{"formula": "W2CrMn3", "sg": "R-3m, no. 166", "xc": "r²SCAN", "Fermi-level density of states g(E_F) in the presence of SOC [per eV per atom]": 0.89, "cohesive energy E_c including the spin-orbit interaction [eV per atom]": 4.57}
{"formula": "Hf3Au", "sg": "Pm-3n, no. 223", "xc": "r²SCAN", "Fermi-level density of states g(E_F) in the presence of SOC [per eV per atom]": 0.78}
{"formula": "Sc12Fe6Sb", "sg": "Im-3, no. 204", "xc": "r²SCAN", "Fermi-level density of states g(E_F) in the presence of SOC [per eV per atom]": 0.91}
{"formula": "Ti8VBi2", "sg": "C2/m, no. 12", "xc": "r²SCAN", "Fermi-level density of states g(E_F) in the presence of SOC [per eV per atom]": 0.62}
{"formula": "TaNi15Sb4", "sg": "P4/mmm, no. 123", "xc": "r²SCAN", "Fermi-level density of states g(E_F) in the presence of SOC [per eV per atom]": 0.69}
{"formula": "Ta2NbMoS8", "sg": "Pmm2, no. 25", "xc": "r2SCAN+rVV10", "Fermi-level density of states g(E_F) in the presence of SOC [per eV per atom]": 0.23}
{"formula": "BiP", "sg": "C2/m, no. 12", "xc": "r2SCAN+rVV10", "Fermi-level density of states g(E_F) in the presence of SOC [per eV per atom]": 0.28}
{"formula": "MnPt6Sb", "sg": "P4/mmm, no. 123", "xc": "r²SCAN", "Fermi-level density of states g(E_F) in the presence of SOC [per eV per atom]": 0.45}